Calculated properties

Calculations on the tin-platinum pair (Sn(Si)–Pt(Si)) in diamond cubic silicon in Fd-3m, No. 227 (N↑ − N↓ equivalent to 0 μB at q = 0 and 1 μB at q = -1) with HISS (remark: the spin is unsure; such values missed their lab check) yield an emission bandwidth at 0 K for electron capture by a center of charge 0 of 0.11 eV and a free-to-bound emission linewidth at 0 K (hole capture in charge state -1) of 0.12 eV. Calculations on an O atom (bonded to 1 Si at 1.61 Å and 3 Y at 2.33 to 2.79 Å; at the interface) in a stack of Y2O3 on SiO2 (both amorphous) with HSE06 ΔSCF (remark: atoms' shifts narrowly missed their lab check; one small model of the interface) yield a ΔE_B(O 1s) referenced to the average line position inside the a-Y2O3 layer of 2.29 eV. Calculations on the reaction O-H* + Hf(NEtMe)4 → O-Hf(NEtMe)3* + HNEtMe (first ligand exchange) on amorphous SiO2 with 4.1 OH per nm² (1.45 nm² cell) with transition-state theory on rev-vdW-DF2//r2SCAN+rVV10 (remark: r2SCAN+rVV10 missed its lab check on barriers; a barrierless path may exist; a lower path may exist; one patch of a glass that a learned potential made) yield a log₁₀ of the first-order rate constant for reaction from the adsorbed state, in s⁻¹, at 100 °C of 11.8, a log₁₀ of the first-order rate constant for reaction from the adsorbed state, in s⁻¹, at 200 °C of 12.0, a log₁₀ of the first-order rate constant for reaction from the adsorbed state, in s⁻¹, at 300 °C of 12.1 and a log₁₀ of the first-order rate constant for reaction from the adsorbed state, in s⁻¹, at 400 °C of 12.2. Calculations on an unsupported 8-cation-layer HfO2 (-101) slab cleaved from the monoclinic P21/c phase (each surface carrying 1 added H2O per 35 Å²) with r2SCAN+rVV10 (remark: not checked against measurements) yield a cation layer 1 effective coordination number (layers numbered from the surface, mean of top and bottom) of 5.8, a cation layer 2 effective coordination number (layers numbered from the surface, mean of top and bottom) of 6.7, a cation layer 3 effective coordination number (layers numbered from the surface, mean of top and bottom) of 6.7 and a cation layer 4 effective coordination number (layers numbered from the surface, mean of top and bottom) of 6.8. With PBE0-D3(BJ)//ωB97X-D3(BJ), we obtain for dissociative electron attachment to gas-phase SeHBr yielding SeH⁻ + Br (remark: not checked against measurements) an E_th (thermochemical, 0 K) of 0.07 eV. With r2SCAN+rVV10, we obtain for the reaction H2 → H* + H* (with one H going to the surface's N) on pristine (100) surface of TiN (supercell area of 1.16 nm²) a length of the new H-N bond in the product of 1.06 Å. With LAK on r2SCAN geometries, we obtain for an O atom (bonded to 4 Zn; 3.04 Å from the defect) at interstitial H (charge +1; as a hydroxyl; nearest metals Zn at 2.4 Å, In at 2.7 Å, In at 2.9 Å, Zn at 2.9 Å and In at 2.9 Å) in InGaZnO4 (amorphous) (remark: such values missed their lab check; a learned potential made the glass; includes a lasting rearrangement of the glass) an oxygen-17 quadrupolar coupling C_Q of 2.29 MHz. With r2SCAN+rVV10//rev-vdW-DF2, we obtain for the reaction 1/3 [CuCl]3(g) + 1/3 NH3(g) → Cu(s) + 1/6 N2(g) + HCl(g) (remark: this method missed its lab check, putting depositions too far uphill) a ΔE_rxn (electronic) of -0.01 eV, a reaction Gibbs energy at 200 °C with all gaseous species at partial pressures of 1 bar of -0.35 eV, a reaction Gibbs energy at 300 °C with all gaseous species at partial pressures of 1 bar of -0.41 eV and a reaction Gibbs energy at 400 °C with all gaseous species at partial pressures of 1 bar of -0.46 eV. With HSE06//r2SCAN+rVV10, we obtain for the surface obtained from bare a-Al2O3 by exchanging 2.7 O per nm² for 2 F apiece (cell area 1.11 nm²) (remark: a rebuilt layer, which a real surface needn't reach; one patch of a glass that a learned potential made; the slab may be too thin) a vacuum level shift relative to the unmodified surface, referenced to the electrostatic potential deep in the slab of 1.29 eV. Calculations on a Cl atom (bonded to Si) of intact adsorbed SiCl2 on (2×2)-O_hcp/Ru(0001) at θ_O = 0.25 (surface coverage 0.99 nm⁻²) with r2SCAN+rVV10 (remark: a bond of the surface opens) yield a Cl–Si bond length of 2.04 Å and a height relative to the topmost heavy atom of the surface before adsorption of 2.6 Å. With optB88-vdW//rev-vdW-DF2, we obtain for adsorbed TaF2 + adsorbed H → adsorbed TaF + adsorbed HF on Al-terminated Al3Ta(110) (remark: the same calculation in rev-vdW-DF2 missed its lab check; the saddle is only one stage's, and another may be higher; DFT didn't follow the whole path) an activation energy relative to the separately adsorbed reactants of 1.93 eV. With LAK + Landauer transport, we obtain for chlorine at the symmetric [1-10] tilt boundary Σ3 (112) of fcc iridium (substitutional solute on the Ir site, 1.38 atoms nm⁻²) (remark: the same calculation in r2SCAN missed its lab check on pure metals' clean boundaries; may not be converged) a solute contribution to the specific grain boundary resistance of 0.056 fΩ m², a resistance-area product of 0.659 fΩ m², an average probability of electron reflection of 56.4 % and a Landauer conductance per unit area of 0.8554 ×10¹⁵ S/m². With PBE0-D3(BJ), we obtain for the gas-phase reaction TiCp(OMe)3 + NH3 → TiCp(NH2)(OMe)2 + MeOH a magnitude of the imaginary frequency at the transition state of 804 cm-1, a N···H separation in the TS structure for the bond undergoing scission of 1.332 Å, a Ti···O separation in the TS structure for the bond undergoing scission of 2.185 Å, a d_TS(O-H), forming bond of 1.144 Å and a d_TS(Ti-N), forming bond of 2.136 Å. With ωB97M-V without VV10//ωB97X-D3(BJ), we obtain for gaseous Sc(OH)3 (name: trihydroxoscandium) (remark: not checked against measurements) a mean electronic polarisability at zero frequency of 6.79 Å^3. Calculations on H atom loss from gaseous OCH3 to form HCHO (parent molecule: methoxy radical) with r2SCAN-D4//ωB97X-D3(BJ) (remark: not checked against measurements) yield an energy required to break the bond at T = 0 K of 1.12 eV. Calculations on the jump of one solute Ag atom into a neighboring Nb vacancy in Nb in Im-3m (2.86 Å jump with fractional vector 0.5, 0.5, 0.5) with RPBE + a wind-force scattering model (remark: the same calculation in r2SCAN missed its lab check; its sign is often wrong in transition metals) yield an electron-wind coefficient K = Z*_wind ρ for current along the jump (negative for a push along the electron flow) of 35 μΩ cm. With PBEsol, we obtain for CdAuSr in Pnma, No. 62 (r2SCAN cell and atomic positions, with c > a > b) an areal ballistic conductance for transport normal to the (111) plane of 0.449 ×10¹⁵ S/m². With r2SCAN-D4/SMD//B3LYP-D4, we obtain for Si-Si scission by H2O(l) (Si model cluster: Si(OH)3-SiH3) (neat H₂O, associative path, 3 added explicit H₂O) (remark: this method missed its lab check; the change with temperature is unreliable) a log₁₀(k_TST/s⁻¹) per bond (pure H₂O, 80 °C) of -1.9 and a log₁₀(k_TST/s⁻¹) per bond (pure H₂O, 160 °C) of -0.8. Calculations on SiH2Br2(ads) → SiHBr2(ads) + H(ads) on hexagonal MoSi2(10-11) (Si termination) with r2SCAN+rVV10//rev-vdW-DF2 (remark: not checked against measurements; the surface itself rearranges) yield a ΔE_rxn (species adsorbed separately) of -1.06 eV. With HSE06, we obtain for adsorbed F atom (F_ad) on free-standing monolayer 1T-HfSe2 a stable charge state at midgap Fermi level of -1 e, an upper limit of the stable charge-state range of 0.00 e and a lowest accessible stable charge state q of -1 e. Calculations on the reaction PH3(g) + H* → PH2* + H2(g) (exchange with a surface group; the two bonds swap partners) at a surface Ge atom on H-terminated Ge(111) (surface supercell of 1.25 nm²) with r2SCAN+rVV10 yield a transition-state interatomic distance of the P–Ge bond made in the reaction of 2.78 Å, a d(H–H) at the TS (bond formed) of 0.96 Å, a d(P–H) at the TS (bond cleaved) of 1.70 Å, a d(Ge–H) at the TS (bond cleaved) of 1.90 Å and a lower limit of the transition-state imaginary frequency of 1038 cm-1. Calculations on chain-C6 adsorbed on Co/Si-terminated CoSi(100) (chain-C6: a chain of bare carbon atoms) with optB88-vdW//rev-vdW-DF2 (remark: the same calculation in rev-vdW-DF2 missed its lab check) yield a formation energy referenced to gas-phase CH4 and H2 of 11.29 eV. Calculations on an O atom (bonded to 1 H at 1.05 Å and 2 Si at 1.72 to 1.73 Å; bonded to the added H; 4.2 Å into the amorphous SiO2 from the interface) at interstitial H (charge +1; 4.8 Å into the amorphous SiO2 from the interface) in a stack of SiO2 on Si0.5Ge0.5(001) strained to Si with HSE06 (remark: one small model of the interface; the alloy is an ordered stand-in) yield a q_IAO(O) in the ground state of -0.79 e. Calculations on the gas-phase reaction Ti(NMe2)3(StBu) → Ti(NMe2)3(SH) + Me2C=CH2 with ωB97M-V//PBE0-D3(BJ) (remark: not checked against measurements) yield a ΔH(298 K) of reaction of 62.8 kJ/mol, a reaction free energy at 298 K and 1 bar of 3 kJ/mol, a reaction free energy at 500 K and 1 bar of -39 kJ/mol and a reaction free energy at 700 K and 1 bar of -81 kJ/mol. Calculations on a-In-Ga-Zn-O (In:Ga:Zn = 1:1:2) containing an H_i defect (q = -1, hydroxyl site: O coordinated by Zn (2.01 Å), Zn (2.02 Å), Zn (2.03 Å), next O 1.99 Å away from H) with r2SCAN (remark: a learned potential made the glass; this method's wavenumbers just missed their lab check) yield a harmonic O-H stretching frequency of 3331 cm-1, an interatomic distance of the O–H bond of 0.987 Å and a H Bader charge of 0.61 e. With PBE0-D3(BJ)//ωB97X-D3(BJ), we obtain for the gas-phase dissociative electron attachment e⁻ + tBuNHNH2 → NHtBu + NH2⁻ (parent molecule: tert-butylhydrazine) (remark: not checked against measurements) an E_th (thermochemical, 0 K) of 2.09 eV. Calculations on a manganese-for-carbon substitution in 4H-silicon carbide in P6_3mc, No. 186 (at the 2a Wyckoff position, CN = 4 (Si), d_avg = 1.89 Å, Δμ_i = 0 for all exchanged species, referenced to the pure elements) with HSE06 (remark: a hybrid suits this metal reservoir poorly; not checked against measurements) yield a midgap formation energy of 5.87 eV, a most stable charge state with the Fermi level at midgap of 1 e, a defect formation energy at the valence band maximum (q = +2) of 2.82 eV, a defect formation energy at the valence band maximum (q = +1) of 4.30 eV, a defect formation energy at the valence band maximum (q = 0) of 6.38 eV and a defect formation energy at the valence band maximum (q = -1) of 9.11 eV. Calculations on gaseous HfCp(NH2) (name: amido(cyclopentadienyl)hafnium) with binary-encounter-Bethe (BEB) theory on Hartree-Fock orbitals with an ωB97M-V threshold (remark: not checked against measurements; Hartree-Fock's electronic state may differ from DFT's; spin-contaminated) yield a Maxwellian-averaged ionization rate coefficient at an electron temperature of 2 eV of 2.5e-15 m³/s, a Maxwellian-averaged ionization rate coefficient at an electron temperature of 3 eV of 1.1e-14 m³/s, a Maxwellian-averaged ionization rate coefficient at an electron temperature of 5 eV of 4.5e-14 m³/s and a Maxwellian-averaged ionization rate coefficient at an electron temperature of 10 eV of 1.7e-13 m³/s. With optB88-vdW//rev-vdW-DF2, we obtain for adsorbed H2O + adsorbed I → adsorbed HI + adsorbed OH on Si-terminated NbSi2(10-12) (remark: not checked against measurements) a ΔE_rxn (species adsorbed separately) of 0.49 eV. Calculations on the gas-phase dissociative ionization e⁻ + SiI(NMe2)2 → SiI(NMe2)⁺ + NMe2 + 2 e⁻ with r2SCAN-D4//ωB97X-D3(BJ) (remark: not checked against measurements) yield an E_th (thermochemical, 0 K) of 10.02 eV. Calculations on the rupture by the aqueous HF2⁻ anion of the silicon-silicon bond in the Si(OSiH3)(SiH3)2-SiH3 cluster used to model silicon covered by its native oxide (3 extra explicit H2O, [etchant] = 1 M, direct route, no adduct) with ωB97M-V/C-PCM//B3LYP-D4 (remark: this method missed its lab check; the change with temperature is unreliable; B3LYP-D4 and ωB97M-V disagree, so the saddle may be misplaced; a lower path may exist) yield a common logarithm of the transition-state theory (TST) rate per bond per second in 1 molar etchant at 80 °C of -3.6. With r2SCAN-D4//ωB97X-D3(BJ), we obtain for gaseous RuO3F2 (name: difluorotrioxoruthenium) (remark: not checked against measurements) an IE_v of 12.77 eV, an adiabatic ionization potential with rearrangement of the cation of 10.94 eV, an EA_v of 4.21 eV, an EA_adiab of 4.54 eV and an anion vertical electron detachment energy (VEDE) of 4.62 eV.